Simulation summary

Crystal, Space group, System, Functional, Result
TiZr2Cu, P4mm, at the lattice parameters of TiMo2Cu, GGA-PBEsol, DOS near E_F (about ±0.2 eV) 1.047 states/eV per atom; mean magnitude of the group velocity on the Fermi surface 3.163 10⁵ m/s
wolframite-type InVO4, -, biaxially strained by +2.4% in the (001) plane, r2SCAN meta-GGA, longest O–X distance (X = first-shell neighbor) 2.357 Å; ε_⊥ (normal to the (001) plane) -1.990 %